crystal & space group & method & remark & highest optical phonon frequency at Γ [1/cm] \\
\hline
Y4RuCd & F-43m & r2SCAN & without LO-TO splitting & 181 \\
Sr3CaSb2S & Immm & r2SCAN+rVV10 & has imaginary modes; without LO-TO splitting & 393 \\
GdGaGe2O7 & P21/c & r2SCAN & without LO-TO splitting & 902 \\
Zn3V4(PO4)6 & P-1 & r2SCAN+U & without LO-TO splitting & 1212 \\
ScFe6Sn6 & P6/mmm & r2SCAN & without LO-TO splitting & 256 \\
copper aluminum telluride & I-42d & r2SCAN+rVV10 & without LO-TO splitting & 324 \\
Ba2CaB6O12 & R-3 & r2SCAN & without LO-TO splitting & 1538 \\
RbKZn2Sb2 & P-3m1 & r2SCAN+rVV10 & without LO-TO splitting & 209 \\
LaGaTe2 & P2_1/m & r2SCAN+rVV10 & without LO-TO splitting & 189 \\
Ba3SrBi2S & Immm & r2SCAN+rVV10 & has imaginary modes; without LO-TO splitting & 305 \\
Rb(H2SeO3)(HSeO3) & P212121 & r2SCAN & has imaginary modes; without LO-TO splitting & 2991 \\
Cs3Na2SnP3 & Cmce & r2SCAN+rVV10 & without LO-TO splitting & 304 \\
Ag2NbF8 & C2/m & r2SCAN+rVV10 & has imaginary modes; without LO-TO splitting & 677 \\
Y2AlF9 & P-3m1 & r2SCAN & without LO-TO splitting & 659 \\
La3Cu2CoO9 & P-3m1 & r2SCAN+U & has imaginary modes; without LO-TO splitting & 641 \\
KNiH9C2O10 & P-1 & r2SCAN+U & has imaginary modes; without LO-TO splitting & 3530 \\